Computed values

At the r2SCAN meta-GGA level, intermetallic HfPd9Sn2 (#123) shows an atomic volume of 15.9 Å^3/atom.

According to r2SCAN meta-GGA, intermetallic YMg16Al12 (#217) has an atomic volume of 19.8 Å^3/atom.

At the r2SCAN meta-GGA level, Sb7O6F9 (#39) shows an atomic volume of 17.1 Å^3/atom.

At the HSE06 hybrid DFT level, Al2SeO6 (#136) shows an atomic volume of 8.8 Å^3/atom.